Compound & Symmetry & System & Theory & Remark & Result \\
\hline
surface reaction AlH₃I* → AlH₂I* + H* on the Al-terminated γ-TiAl(110) surface & - & - & r2SCAN+rVV10//rev-vdW-DF2 & the same calculation in rev-vdW-DF2 missed its lab check; a bond is so stretched that an adsorbate may be little more than its pieces; the slab's lower magnetic state isn't used & forward activation barrier from the adsorbed reactant 0.13 eV \\
β-ZrF4(100) & - & ligand transfer F* + BCl3 → Cl* + BFCl2, which hands Cl to a top Zr atom (originally bonded to 6 F; already with 2 Cl in place of as many F), 1.54 nm² cell & r2SCAN+rVV10 & - & ΔZPE of activation from the adsorbed state 0.00 eV; ZPVE correction to the saddle-point energy relative to isolated reactants 0.02 eV; ZPVE correction to the adsorption energy before reaction 0.02 eV \\
gas-phase dissociation CuCl(thf) → CuCl + THF & - & thf: tetrahydrofuran & r2SCAN-D4//ωB97X-D3(BJ) & not checked against measurements & bond dissociation energy at 0 K 1.61 eV \\
AlAs & - & carbon dopant on an aluminum site, charge -1, no free-carrier scattering, 1e20 defects/cm³ & r2SCAN + T-matrix and Boltzmann transport & this method missed its lab check on dopants that give free carriers; the defect's scattering is probably a little low & avg. phonon-defect scattering rate (ΔIFC only, f = 0.5 THz) 0.046 ns⁻¹; avg. phonon-defect scattering rate (ΔIFC only, f = 1 THz) 0.84 ns⁻¹; avg. phonon-defect scattering rate (ΔIFC only, f = 1.5 THz) 5.3 ns⁻¹; avg. phonon-defect scattering rate (ΔIFC only, f = 2 THz) 23 ns⁻¹; avg. phonon-defect scattering rate (ΔIFC only, f = 3 THz) 35 ns⁻¹; avg. phonon-defect scattering rate (ΔIFC only, f = 4 THz) 35 ns⁻¹ \\
cleavage of the Si-Si bond in the silicon model cluster SiH(SiH₃)₂-SiH₃ by HF assisted by a second HF in water & - & 3 further explicit waters, etchant at 1 mol/L, its parts already together, associative path & LC-ωPBE-D3(BJ)/SMD//B3LYP-D4 & this method missed its lab check & ΔG(separated reactants → reactant complex) at 25 °C 30.4 kJ/mol; free energy of TS1 with respect to the isolated reactants at 25 °C (Si–F formation with 2 H transfers) 125.1 kJ/mol; G_rel of the intermediate (adduct, 25 °C, separated reactants as reference) 109.4 kJ/mol; TS2 free energy referenced to the infinitely separated reactants (Si–Si bond rupture and H transfer, 25 °C) 148.6 kJ/mol; ΔG(separated reactants → product complex) at 25 °C -21.3 kJ/mol \\
the gas-phase ligand exchange ZrCl4 + Si2H6 → ZrHCl3 + SiH3SiH2Cl & - & - & transition-state theory with Eckart tunneling on PW6B95-D3(BJ)//ωB97X-D3(BJ) & not checked against measurements & log10(k∞/cm³ molecule⁻¹ s⁻¹) at 100 °C -28.7; log10(k∞/cm³ molecule⁻¹ s⁻¹) at 200 °C -25.7; log10(k∞/cm³ molecule⁻¹ s⁻¹) at 300 °C -23.7; log10(k∞/cm³ molecule⁻¹ s⁻¹) at 400 °C -22.2 \\
silicon at a Σ = 17 (410)[001] symmetrical tilt boundary in an fcc copper bicrystal & - & one solute atom per 0.79 nm² & PBEsol & only its sign in r2SCAN was checked against measurements & change in Griffith work of interfacial separation per solute atom (Rice-Wang, negative if embrittling), solute at the energetically preferred site on either fracture surface -0.05 eV \\
clean α-Al₂O₃(0001) & - & C atom (bonded to 3 H and N; one of 2 alike) of intact adsorbed HNMe2, coverage 0.73 per nm² & PBEsol ΔSCF on r2SCAN+rVV10 geometries & not checked against measurements & core-level C 1s binding-energy shift (relative to C bonded to 3 H and N in gaseous HNMe2) 0.26 eV \\
one Sn dopant at a first-layer Rh lattice site of the Rh(111) slab & - & - & r2SCAN+rVV10 on rescaled rev-vdW-DF2 geometries & the same calculation in rev-vdW-DF2 missed its lab check on pure metals; the slab may have a lower magnetic state & substitutional defect formation energy with chemical potentials from solid α-Sn and solid Rh -2.09 eV; seg. energy (ref. like site at depth 4.3 Å, negative favors this site) -1.55 eV \\
ZrPtAl & P6̄2m, No. 189 & r2SCAN structure & HSE06 & - & (ρ₀λ)_a, constant mean free path 33.2 ×10⁻¹⁶ Ω m²; (ρ₀λ)_c, constant mean free path 8.95 ×10⁻¹⁶ Ω m²; ρ×λ figure of merit (constant mean free path, from the isotropic average of the conductivity tensor) 17.5 ×10⁻¹⁶ Ω m² \\
the gas-phase reaction [GaCl2(SH)]2 → 2 GaCl2(SH) & - & - & CCSD(T)//PBE0-D3(BJ) & not checked against measurements & dissociation enthalpy ΔH at 298 K 121.5 kJ/mol \\
polar o-phase of HfO₂ (Pca2₁) & - & (111) film at +1% biaxial strain, lowest unconstrained path found for polarization reversal in 32 formula units & r2SCAN+rVV10 & - & transition-state cell volume normalised by the number of cation sites 33.27 Å3; calculated E_gap (at the transition state) 4.98 eV \\
second intermediate minimum along the reaction coordinate for Si–N scission by NH₃ in the water-solvated silicon nitride model cluster Si(NH₂)₃-NHSiH₃ & - & 3 further explicit waters, etchant at 1 mol/L, associative path; at this point: adduct & ωB97M-V/SMD//B3LYP-D4 & - & Wiberg bond index (WBI) for the Si-N bond to the departing group 0.48; IAO charge on the central Si atom 1.67 e; IAO-derived partial atomic charge on the N being displaced -0.99 e \\
wurtzite Al₀.₇₅Sc₀.₂₅N with 2.08% of the anions replaced by P & - & stress-free, one quasi-random Al36Sc12PN47 cell & r2SCAN+rVV10 & - & mean Z*⊥(Al), perpendicular to c 2.62 e; average Born effective charge of Al along the c axis 2.71 e; mean Z*⊥(Sc), perpendicular to c 2.97 e; average Born effective charge of Sc along the c axis 3.37 e; mean Z*⊥(N), perpendicular to c -2.73 e; average Born effective charge of N along the c axis -2.88 e \\
VSi₂ & P6₂22, No. 180 & native silicon interstitial & r2SCAN + dilute-defect thermodynamics & not checked against measurements & E_f,eff (low T, stoichiometric composition) 4.63 eV \\
Ti-site-substituted SrTiO₃ in the perovskite structure (1 Hf per 4 f.u.) & - & (111) film clamped to the lattice of SrRuO3, space group P1, pseudocubic axes a ≤ b ≤ c & r2SCAN+rVV10 & this method missed its lab check; for one orientation of the dopants; the cell is polar, so this may be a frozen ferroelectric's response; r2SCAN+rVV10 missed a lab check of how strain shifts anatase's soft mode; omits the quantum motion that keeps real SrTiO3 non-polar & frequency of the a-polarised soft phonon 38 cm⁻¹; frequency of the b-polarised soft phonon 38 cm⁻¹; soft-mode frequency (E ∥ c) 206 cm⁻¹; ratio of the soft-mode dielectric strength to the ionic permittivity along a 0.47; soft-mode share of the b-axis lattice permittivity 0.11; fractional soft-mode contribution to ε_ion along c 0.47 \\
ZnO & - & complex formed by a vacant zinc site and a nitrogen dopant on an oxygen site, charge +1, spin 1, about C1 symmetry & PBEsol on HSE06 geometries & - & combined contribution of all nitrogen atoms to the net spin magnetisation 0.79 electrons; combined contribution of all oxygen atoms to the net spin magnetisation 0.98 electrons; combined contribution of all zinc atoms to the net spin magnetisation 0.23 electrons \\
ferroelectric Pca21-phase HfO₂ with uncompensated V_O (3.12% of O sites) & - & (111) film at +2% biaxial strain, Hf32O62 cell, single domain, axis 1 the long one and 3 along the polarization as counted from fluorite & r2SCAN & not checked against measurements & piezoelectric modulus d33,f of a laterally clamped film along the surface normal -0.98 pm/V \\
bare Mo(110) surface & - & MoCl5 adsorbed on a full inhibitor layer of butanethiol (bound by BuSH → C4H9S* + ½ H2; 5.9 per nm²), 1.54 nm² cell, gas at 10 Pa & transition-state theory on rev-vdW-DF2//r2SCAN+rVV10 & not checked against measurements; each molecule is taken to wait as the bound ion; it binds more strongly between the inhibitors; the adsorbed precursor is ionized, so this holds only at about one per cell; with estimated vibrations & base-10 logarithm of the equilibrium fractional coverage of the intact adsorbate at 400 °C, without reactions -3.9 \\
α-cristobalite SiO2(101) with 4.9 single silanols per nm² & - & ordered monolayer of the silanetriol C11H24O3Si (O-H* + R-Si(OH)3 → O-Si(OH)2R* + H2O, R = undec-10-enyl), 4.9 molecules per nm², 2 per cell & rev-vdW-DF2 & this kind of calculation missed its lab check; such tilts were far too large; the silanes aren't cross-linked & average tail tilt angle from the surface normal 24.5 degrees \\
amorphous InGaZnO4 & - & Zn atom (neighbours O at 1.93, 1.97, 2.13 and 2.26 Å; nearest metal Ga at 2.73 Å; 1.88 Å from the defect) at an O vacancy (charge +1; the missing O was bonded to 1 In, 1 Ga and 1 Zn; nearest metals Zn at 1.9 Å, Ga at 2.0 Å, In at 2.6 Å, Ga at 2.6 Å and In at 2.9 Å) & LAK on r2SCAN geometries & not checked against measurements; a learned potential made the glass; it may ionize in a larger cell; the isotropic part lacks core polarization; this form is never the stable one in HSE06 & zinc-67 isotropic hyperfine constant 67.9 MHz; principal value of A(⁶⁷Zn) with the smallest magnitude 60.1 MHz; ⁶⁷Zn hyperfine coupling Ayy (intermediate-magnitude principal value) 61.1 MHz; largest-magnitude principal component of the zinc-67 hyperfine interaction 82.6 MHz \\
planar-constrained hexagonal h-GaN with 16.7% of the cations replaced by Er & - & stress-free, one quasi-random Ga40Er8N48 cell & r2SCAN+rVV10 & not checked against measurements & a-axis length 3.414 Å; c-axis length 4.723 Å \\
gaseous Cr(CO)2⁻ & - & quartet, anion of: dicarbonylchromium & r2SCAN-D4//ωB97X-D3(BJ) & the sextet is spin-contaminated, so the true gap may differ much; a ground state's spin is unsure & ΔE_elec(sextet − quartet) -0.20 eV \\
reaction Ru(EtCp)* → Ru(cyclo[C(CH2CH2)CHCHCHCH])* + H* on Ru(10-11) & - & - & RPBE//rev-vdW-DF2 & this method puts whole depositions too far uphill & ΔEr (each adsorbed species calculated separately) 0.11 eV \\